First-principles data

According to HSE12s, triclinic MnTiF6 [P-1] ((010)-plane biaxial strain: -3%) (remark: doubtful) has a direction-averaged hole mass mh (harmonic mean) of 2.057 m_e.
At the HLE17 level, monoclinic Ge2ZnO2Cl2 [C2/m] (remark: doubtful) shows a direction-averaged hole mass mh (harmonic mean) of 2.666 m_e.
At the DFT (PBEsol) level, Cd2Pb2SeTe3 [Amm2] shows a direction-averaged hole mass mh (harmonic mean) of 0.536 m_e and a median optical excitation energy of 3.438 eV.
At the OFR2 level, hexagonal Kr [P63/mmc] (remark: doubtful) shows a direction-averaged hole mass mh (harmonic mean) of 3.365 m_e.
At the r2SCAN meta-GGA level, orthorhombic LaInCaTe3 [Cmcm] shows a direction-averaged hole mass mh (harmonic mean) of 0.621 m_e.
According to DFT (PBEsol), tetragonal Cs2MgSnTe4 [I-42m] has a direction-averaged hole mass mh (harmonic mean) of 0.486 m_e, a modulus of rigidity (Hill average) of 8.92 GPa, a polycrystalline Young's modulus (Hill) of 22.74 GPa, an elastic constant C11 of 29.12 GPa and an elastic constant C12 of 9.54 GPa.
At the r2SCAN+D3(BJ)-ATM level, monoclinic C6HF5O [Cc] (under uniaxial strain of -1% in the [100] direction) (remark: doubtful) shows a direction-averaged hole mass mh (harmonic mean) of 7.095 m_e.
According to SCAN+rVV10, In2Al4P5Sb [P3m1] has a direction-averaged hole mass mh (harmonic mean) of 0.280 m_e.
According to r2SCAN+D3(BJ), triclinic C12H18As2O5 [P1] (1.5 GPa) has a direction-averaged hole mass mh (harmonic mean) of 0.539 m_e.
According to DFT (PBEsol), orthorhombic ordered Ga0.4Al0.6N [Imm2] (strained +4.5% in shear between [001] and [100]) has a direction-averaged hole mass mh (harmonic mean) of 0.595 m_e, an elastic strain energy of 11.40 meV atom⁻¹ and a shear stress of 7.492 GPa.
According to r2SCAN-L, monoclinic C8H10Se4 [P21] has a direction-averaged hole mass mh (harmonic mean) of 1.881 m_e.
At the OFR2 level, monoclinic Na2YAsO4 [P2/m] shows a direction-averaged hole mass mh (harmonic mean) of 1.010 m_e.